According to PET-OMat-S (machine-learned potential), Mg3Zn3Ga4N8 in C2, monoclinic has an isotropic shear modulus μ (Hill approximation) of 42.46 GPa, a Hill-averaged Young's modulus of 110.3 GPa, a Poisson's ratio (Voigt–Reuss–Hill average) of 0.299, a polycrystalline longitudinal sound velocity of 5.454 km/s, a transverse sound velocity vt of the polycrystalline aggregate of 2.919 km/s and a θD from the mean sound velocity of 421.4 K.

When LiTaO3 (R3c) is measured, the shear modulus is 92.02 GPa (trigonal, 298 K, Hill average of measured adiabatic single-crystal elastic constants), the Young's modulus is 200 GPa (approximate value), the C11 is 229.8 GPa (single crystal, 298 K, constant electric field), the C12 is 47 GPa (trigonal, single crystal, constant electric field), the C13 is 79 GPa and the C33 is 275.22 GPa (single crystal, constant field). At the DFT (PBEsol) level, LiNbO3-type LiTaO3 shows an isotropic shear modulus μ (Hill approximation) of 88.86 GPa, a Hill-averaged Young's modulus of 216.5 GPa, a single-crystal elastic constant C11 of 230.7 GPa, a single-crystal elastic constant C12 of 50.83 GPa, a single-crystal elastic constant C13 of 82.47 GPa and a single-crystal elastic constant C33 of 271.4 GPa.